Within rev-vdW-DF2, the band of the O-H stretch of weakly hydrogen-bonded OH bonded to Si (the higher in wavenumber of 2 such; 2 modes per cell) at the reacting site after the step O-Ru(C5H5)* + HCOOH → O-Ru(O2CH)* + CpH (earlier: RuCp2 binds at O-H and loses Cp as CpH) on (101) surface of α-cristobalite SiO₂ with 4.9 Q³ silanols/nm² (A_cell = 1.6 nm²) (remark: the product may have lower forms) is found to have a mean length of the stretching bonds of 0.977 Å.
solid Fe(C12H13)(C5H5) (C12H13 has SMILES C1=CC(CCc2ccc[cH-]2)=CC1) (molecular crystal, space group P21/c, 4 formula units per primitive cell, an ordered model of a disordered crystal) was studied in rev-vdW-DF2 (remark: this method missed its lab check on differences between like compounds; this functional's sublimation energies depend on the pseudopotentials), where its static sublimation energy (no vibrations) equals 124.5 kJ/mol, its sublimation enthalpy at 298 K (estimated as the static energy minus 2RT) equals 119.5 kJ/mol, its energy to separate the crystal into unrelaxed molecules equals 126.2 kJ/mol and its energy change of a free molecule on relaxing from its shape in the crystal equals -1.8 kJ/mol.
Within TASK on r2SCAN geometries, heavily doped AlP (F-43m) with 3.12% substitution of P by S ([S] = 7.6×10²⁰ cm⁻³) (periodic dopants in charge state q = 0, undoped lattice parameters from r2SCAN, w/o SOC) (remark: the same calculation in HSE06 missed its lab check) is found to have a calculated change in the band gap on doping (between the host-like band edges) of -0.014 eV.
interstitial Co in amorphous Zn₂SiO₄ (averaged over the lowest-energy site in each cell) was studied in HSE06 on r2SCAN geometries (remark: not checked against measurements; a learned potential made the glass; charge or spin leaves the guest in some cells; an electronic state is unsure), where its transition level above valence band (+2/0) equals 3.46 eV.